First-principles data

We ran r2SCAN on an O atom (bonded to 2 In and 2 Zn; 2.76 Å from the defect) at an O vacancy holding two H (charge 0; as two H on metals; the missing O was bonded to 1 In and 3 Zn; nearest metals Zn at 1.9 Å, In at 2.0 Å, Zn at 2.1 Å, Zn at 2.9 Å and Zn at 3.1 Å) in InGaZnO4 in a low-density amorphous state at 4.75 g/cm³ (remark: such values missed their lab check; a learned potential made the glass) and found that its ¹⁷O quadrupolar coupling constant C_Q is 2.30 MHz and its EFG tensor asymmetry is 0.51.